Computed values

[r²SCAN+rVV10] MnCo2As2 in P21/m: maximum atomic magnetic moment μ_max = 3.65 μ_B, magnetisation μ_0M = 0.00 T, magnitude of the spin polarization at the Fermi level = 0.00 %, FM stabilisation energy against the most favourable competing order = -15 meV per magnetic atom
[r²SCAN] Mn1 Ti2 W13 in R-3m: maximum atomic magnetic moment μ_max = 2.34 μ_B, magnetisation μ_0M = 0.05 T, magnitude of the spin polarization at the Fermi level = 25 %, FM stabilisation energy against the most favourable competing order = 9 meV per magnetic atom
[r²SCAN+rVV10] Bi1 Cu2 V1 in P4_2/mmc: maximum atomic magnetic moment μ_max = 2.22 μ_B, magnetisation μ_0M = 0.00 T, magnitude of the spin polarization at the Fermi level = 0.00 %, FM stabilisation energy against the most favourable competing order = -277 meV per magnetic atom
[r²SCAN] Fe1 Mn2 V3 in Cmmm: maximum atomic magnetic moment μ_max = 2.89 μ_B, magnetisation μ_0M = 0.16 T, magnitude of the spin polarization at the Fermi level = 26 %